Computed values

a 2-atom Ir cluster on hydroxylated α-Al2O3(0001), with 15.3 bridging OH per nm², lowest form found, unreacted with the surface; HSE06+D3(BJ)//r²SCAN+rVV10 (remark: the same calculation in r2SCAN+rVV10 missed its lab check); binding energy per atom against isolated adatoms (positive if bound): 1.39 eV; energy to detach one atom as an isolated adatom: 2.78 eV; binding energy per atom against free atoms (positive if bound): 2.75 eV
a 6-atom Co cluster on monolayer MoSe2, lowest form found, unreacted with the surface; HSE06+D3(BJ)//r²SCAN+rVV10 (remark: the same calculation in r2SCAN+rVV10 missed its lab check; the program warned about an electronic state); binding energy per atom against isolated adatoms (positive if bound): 0.85 eV; binding energy per atom against free atoms (positive if bound): 2.05 eV
4-atom Mo cluster on TiN(111), with a full layer of O in the places of the next N, and H on one O in three, most favorable adsorption geometry found, cluster unreacted with the surface; r²SCAN+rVV10 (remark: this method missed its lab check; rests on an intact structure that is metastable against reacting with the surface; an idealized termination); binding energy per atom against isolated adatoms (positive if bound): 1.61 eV; energy to detach one atom as an isolated adatom: 2.75 eV; energy per atom relative to the bulk metal: 3.12 eV; binding energy per atom against free atoms (positive if bound): 2.87 eV; energy to split into adsorbed clusters of 2 and 2 atoms: 2.21 eV
Cu5/Pt(111), most favorable adsorption geometry found, cluster unreacted with the surface; GGA-PBEsol (remark: the same calculation in r2SCAN+rVV10 missed its lab check); binding energy per atom against isolated adatoms (positive if bound): 0.26 eV; energy to detach one atom as an isolated adatom: 0.42 eV; energy per atom relative to the bulk metal: 0.22 eV; binding energy per atom against free atoms (positive if bound): 3.86 eV; energy to split into adsorbed clusters of 3 and 2 atoms: 0.64 eV
adsorbed iridium cluster of 6 atoms on single-layer WS<sub>2</sub>, most favorable adsorption geometry found, cluster unreacted with the surface; HSE06+D3(BJ)//r²SCAN+rVV10 (remark: the same calculation in r2SCAN+rVV10 missed its lab check; the program warned about an electronic state); binding energy per atom against isolated adatoms (positive if bound): 1.63 eV; binding energy per atom against free atoms (positive if bound): 4.37 eV
W_2 on unpassivated Si(100) p(2×2) (buckled-dimer reconstruction), most favorable adsorption geometry found, cluster unreacted with the surface; rev-vdW-DF2 (remark: the same calculation in r2SCAN+rVV10 missed its lab check; may include a change of the surface itself; rests on an intact structure that is metastable against reacting with the surface); binding energy per atom against isolated adatoms (positive if bound): 0.45 eV; energy to detach one atom as an isolated adatom: 0.91 eV; energy per atom relative to the bulk metal: 2.37 eV; binding energy per atom against free atoms (positive if bound): 6.36 eV
Rh_3 on unpassivated Ge(100) p(2×2) (buckled-dimer reconstruction), lowest energy found, reactions with the surface allowed; r²SCAN+rVV10 (remark: this method missed its lab check; an atom lies within the surface; may include a change of the surface itself; it reacts with the surface, and a lower structure may well be missing); binding energy per atom against isolated adatoms (positive if bound): 0.74 eV
Ir3 cluster adsorbed on clean RuO<sub>2</sub>(110), most favorable adsorption geometry found, cluster unreacted with the surface; GGA-PBEsol (remark: the same calculation in r2SCAN+rVV10 missed its lab check; rests on an intact structure that is metastable against reacting with the surface; the slab's magnetism may be an artefact); binding energy per atom against isolated adatoms (positive if bound): 1.12 eV
a 4-atom Al cluster on α-cristobalite SiO2(101) with 4.9 single silanols per nm², lowest form found, unreacted with the surface; HSE06+D3(BJ)//r²SCAN+rVV10 (remark: the same calculation in r2SCAN+rVV10 missed its lab check; rests on an intact structure that is metastable against reacting with the surface); binding energy per atom against isolated adatoms (positive if bound): 1.05 eV; binding energy per atom against free atoms (positive if bound): 1.88 eV; energy to split into adsorbed clusters of 2 and 2 atoms: 2.20 eV
a 2-atom Ti cluster on bare WC(0001), ending in W, lowest form found, unreacted with the surface; RPBE (remark: the same calculation in r2SCAN+rVV10 missed its lab check); binding energy per atom against isolated adatoms (positive if bound): 0.08 eV; energy to detach one atom as an isolated adatom: 0.17 eV; energy per atom relative to the bulk metal: 0.45 eV; binding energy per atom against free atoms (positive if bound): 4.36 eV
supported W_4 cluster on NH<sub>2</sub>- and NH-covered β-Si<sub>3</sub>N<sub>4</sub>(10-10) (4.5 and 4.5 per nm², respectively), most favorable adsorption geometry found, cluster unreacted with the surface; rev-vdW-DF2 (remark: the same calculation in r2SCAN+rVV10 missed its lab check; may include a change of the surface itself; rests on an intact structure that is metastable against reacting with the surface); binding energy per atom against isolated adatoms (positive if bound): 3.84 eV; energy to detach one atom as an isolated adatom: 5.29 eV
W_4 on bare β-Mo<sub>2</sub>N-type tetragonal W<sub>2</sub>N(001), most favorable adsorption geometry found, cluster unreacted with the surface; GGA-PBEsol (remark: the same calculation in r2SCAN+rVV10 missed its lab check; rests on an intact structure that is metastable against reacting with the surface; the surface is metastable, as it has a lower form); binding energy per atom against isolated adatoms (positive if bound): 0.79 eV; energy to detach one atom as an isolated adatom: 1.23 eV; energy per atom relative to the bulk metal: 1.69 eV; binding energy per atom against free atoms (positive if bound): 7.45 eV; energy to split into adsorbed clusters of 2 and 2 atoms: 2.13 eV
a 4-atom Sb cluster on bare GaN(10-10), lowest form found, unreacted with the surface; rev-vdW-DF2 (remark: the same calculation in r2SCAN+rVV10 missed its lab check); binding energy per atom against isolated adatoms (positive if bound): 0.99 eV; energy to detach one atom as an isolated adatom: 1.92 eV; binding energy per atom against free atoms (positive if bound): 3.43 eV; energy to split into adsorbed clusters of 2 and 2 atoms: 0.83 eV
Ag2/Ta(110), most favorable adsorption geometry found, cluster unreacted with the surface; GGA-PBEsol (remark: the same calculation in r2SCAN+rVV10 missed its lab check); binding energy per atom against isolated adatoms (positive if bound): 0.02 eV; energy to detach one atom as an isolated adatom: 0.03 eV; energy per atom relative to the bulk metal: -0.28 eV; binding energy per atom against free atoms (positive if bound): 3.37 eV
Rh2 cluster adsorbed on clean InP(110), lowest energy found, reactions with the surface allowed; GGA-PBEsol (remark: the same calculation in r2SCAN+rVV10 missed its lab check; an atom lies within the surface; it reacts with the surface, and a lower structure may well be missing); binding energy per atom against isolated adatoms (positive if bound): 1.15 eV; energy per atom relative to the bulk metal: 0.19 eV; binding energy per atom against free atoms (positive if bound): 6.49 eV
a 5-atom Ni cluster on Cu(100), lowest form found, unreacted with the surface; RPBE (remark: the same calculation in r2SCAN+rVV10 missed its lab check); binding energy per atom against isolated adatoms (positive if bound): 0.44 eV; energy per atom relative to the bulk metal: 0.74 eV; binding energy per atom against free atoms (positive if bound): 3.40 eV; energy to split into adsorbed clusters of 3 and 2 atoms: 0.88 eV
3-atom tungsten cluster supported on monolayer PtSe<sub>2</sub> in the 1T phase, most favorable adsorption geometry found, cluster unreacted with the surface; r²SCAN+rVV10 (remark: this method missed its lab check; includes a reaction with the surface; rests on an intact structure that is metastable against reacting with the surface; the flat form isn't level); binding energy per atom against isolated adatoms (positive if bound): -2.27 eV; energy to detach one atom as an isolated adatom: -0.53 eV
Bi3/Co(0001), most favorable adsorption geometry found, cluster unreacted with the surface; r²SCAN+rVV10 (remark: this method missed its lab check; a larger cell may hold a lower, longer shape); binding energy per atom against isolated adatoms (positive if bound): 0.11 eV; energy to detach one atom as an isolated adatom: 0.16 eV; binding energy per atom against free atoms (positive if bound): 3.69 eV
a 6-atom Ru cluster on θ-TaN(0001), with a full layer of NH in the places of the next N, lowest form found, unreacted with the surface; GGA-PBEsol (remark: the same calculation in r2SCAN+rVV10 missed its lab check; rests on an intact structure that is metastable against reacting with the surface; an idealized termination); binding energy per atom against isolated adatoms (positive if bound): 1.23 eV; energy to detach one atom as an isolated adatom: 1.25 eV; energy per atom relative to the bulk metal: 2.87 eV; binding energy per atom against free atoms (positive if bound): 4.90 eV; energy to split into adsorbed clusters of 4 and 2 atoms: 3.52 eV; energy to split into adsorbed clusters of 3 and 3 atoms: 2.72 eV
Cu5/Mo(110), most favorable adsorption geometry found, cluster unreacted with the surface; RPBE (remark: the same calculation in r2SCAN+rVV10 missed its lab check); binding energy per atom against isolated adatoms (positive if bound): 0.18 eV; energy to detach one atom as an isolated adatom: 0.27 eV; energy per atom relative to the bulk metal: -0.09 eV; binding energy per atom against free atoms (positive if bound): 3.13 eV; energy to split into adsorbed clusters of 3 and 2 atoms: 0.38 eV
Co2 cluster adsorbed on clean NiAl(110), most favorable adsorption geometry found, cluster unreacted with the surface; r²SCAN+rVV10 (remark: this method missed its lab check); binding energy per atom against isolated adatoms (positive if bound): 0.02 eV; energy to detach one atom as an isolated adatom: 0.05 eV; binding energy per atom against free atoms (positive if bound): 3.67 eV
2-atom W cluster on chlorinated monoclinic HfO2(-111), with 2.3 terminal Cl and 6.9 bridging Cl per nm², lowest energy found, reactions with the surface allowed; rev-vdW-DF2 (remark: the same calculation in r2SCAN+rVV10 missed its lab check; may include a change of the surface itself; it reacts with the surface, and a lower structure may well be missing); binding energy per atom against isolated adatoms (positive if bound): 0.52 eV; energy per atom relative to the bulk metal: 4.06 eV; binding energy per atom against free atoms (positive if bound): 4.68 eV
a 5-atom Cu cluster on bare MgO(100), lowest form found, unreacted with the surface; r²SCAN+rVV10 (remark: this method missed its lab check); binding energy per atom against isolated adatoms (positive if bound): 1.15 eV; energy to detach one atom as an isolated adatom: 1.65 eV; energy per atom relative to the bulk metal: 1.62 eV; binding energy per atom against free atoms (positive if bound): 2.52 eV; energy to split into adsorbed clusters of 3 and 2 atoms: 1.95 eV
a 2-atom Ag cluster on graphene, lowest form found, unreacted with the surface; rev-vdW-DF2 (remark: the same calculation in r2SCAN+rVV10 missed its lab check); binding energy per atom against isolated adatoms (positive if bound): 0.90 eV; energy to detach one atom as an isolated adatom: 1.80 eV; energy per atom relative to the bulk metal: 1.68 eV; binding energy per atom against free atoms (positive if bound): 1.08 eV
a 3-atom Ir cluster on Ti(0001), lowest form found, unreacted with the surface; RPBE (remark: the same calculation in r2SCAN+rVV10 missed its lab check; the slab's magnetism may be an artefact); binding energy per atom against isolated adatoms (positive if bound): -0.13 eV; energy per atom relative to the bulk metal: -1.01 eV; binding energy per atom against free atoms (positive if bound): 7.54 eV
Ta6/Ru(0001), most favorable adsorption geometry found, cluster unreacted with the surface; RPBE (remark: the same calculation in r2SCAN+rVV10 missed its lab check; a larger cell may hold a lower, longer shape); binding energy per atom against isolated adatoms (positive if bound): -0.13 eV; energy to detach one atom as an isolated adatom: -0.19 eV; energy per atom relative to the bulk metal: 0.39 eV; binding energy per atom against free atoms (positive if bound): 7.09 eV; energy to split into adsorbed clusters of 4 and 2 atoms: -0.10 eV; energy to split into adsorbed clusters of 3 and 3 atoms: -0.29 eV
a 2-atom Mn cluster on monolayer MoS2, lowest form found, unreacted with the surface; HSE06+D3(BJ)//r²SCAN+rVV10 (remark: the same calculation in r2SCAN+rVV10 missed its lab check; rests on an intact structure that is metastable against reacting with the surface); binding energy per atom against isolated adatoms (positive if bound): 0.16 eV; energy to detach one atom as an isolated adatom: 0.32 eV; binding energy per atom against free atoms (positive if bound): 1.09 eV
a 2-atom Sn cluster on bare NiSi(010), in the setting Pnma, whose b is the shortest axis, lowest form found, including any reaction with the surface; r²SCAN+rVV10 (remark: this method missed its lab check; may include a change of the surface itself; it reacts with the surface, and a lower structure may well be missing; the thin slab distorts; the surface is metastable, as it has a lower form); binding energy per atom against isolated adatoms (positive if bound): -0.09 eV; binding energy per atom against free atoms (positive if bound): 4.30 eV
a 6-atom Cu cluster on bare hexagonal La2O3(0001), lowest form found, unreacted with the surface; GGA-PBEsol (remark: the same calculation in r2SCAN+rVV10 missed its lab check); binding energy per atom against isolated adatoms (positive if bound): 1.54 eV; energy to detach one atom as an isolated adatom: 2.18 eV; energy per atom relative to the bulk metal: 1.29 eV; binding energy per atom against free atoms (positive if bound): 2.79 eV; energy to split into adsorbed clusters of 4 and 2 atoms: 1.93 eV; energy to split into adsorbed clusters of 3 and 3 atoms: 2.59 eV
In4/Al(111), most favorable adsorption geometry found, cluster unreacted with the surface; r²SCAN+rVV10 (remark: this method missed its lab check; a larger cell may hold a lower, longer shape); binding energy per atom against isolated adatoms (positive if bound): 0.22 eV; energy to detach one atom as an isolated adatom: 0.36 eV; binding energy per atom against free atoms (positive if bound): 2.63 eV; energy to split into adsorbed clusters of 2 and 2 atoms: 0.48 eV
a 3-atom W cluster on Ir(111), lowest form found, unreacted with the surface; r²SCAN+rVV10 (remark: this method missed its lab check); binding energy per atom against isolated adatoms (positive if bound): 0.26 eV; energy to detach one atom as an isolated adatom: 1.04 eV; energy per atom relative to the bulk metal: 1.43 eV; binding energy per atom against free atoms (positive if bound): 6.92 eV
Ni4/Rh(111), most favorable adsorption geometry found, cluster unreacted with the surface; r²SCAN+rVV10 (remark: this method missed its lab check; the slab's magnetism may be an artefact); binding energy per atom against isolated adatoms (positive if bound): 0.38 eV; energy to detach one atom as an isolated adatom: 0.46 eV; energy per atom relative to the bulk metal: 0.70 eV; binding energy per atom against free atoms (positive if bound): 4.15 eV; energy to split into adsorbed clusters of 2 and 2 atoms: 0.95 eV